According to GGA-PBEsol, Y₂Mn₂FeCoGe₄ (C222) has an incompressibility of 133 GPa.
According to r2SCAN+D3(BJ), SiBr3 (R-3) (at 3 GPa) has a wavenumber of the lowest-lying optical phonon at the Brillouin zone centre (negative if imaginary) of 43.19 cm⁻¹.
At the GGA-PBEsol level, Hg₂Cd₂Se₃Te (Pm) (under biaxial strain of +1.5% in the (100) plane, other dimensions fixed) shows a wavenumber of the lowest-lying optical phonon at the Brillouin zone centre (negative if imaginary) of 22.90 cm⁻¹.
According to HSE, alpha-MgSO₄ has a calculated band gap Eg of 7.87 eV.
At the r²SCAN level, Cu₃Si (P6₃/mmc) shows a heat of formation of -0.05 eV per atom. Experiment gives Cu3Si (phase not stated) a formation enthalpy of -13.6 kJ/mol.
According to GAM, PbTe (P63/mmc) (+0.8% uniaxial strain along [11-20]) has a wavenumber of the lowest-lying optical phonon at the Brillouin zone centre (negative if imaginary) of -56.03 cm⁻¹.
At the GGA-PBEsol level, Li₂InBS₄ (I4̄) (remark: doubtful) shows a hole effective mass (harmonic mean over directions) of 0.742 m_e.
At the r²SCAN level, TiSi₃C₄ (Pmm2) ((001)-plane biaxial strain: +1%) shows an a of 3.157 Å, a lattice constant b of 6.384 Å, a lattice parameter c of 4.421 Å, a mass density of 3.357 g/cm3, a ⟨dNN⟩ of 1.910 Å and a shortest Ti nearest-neighbour distance of 2.014 Å.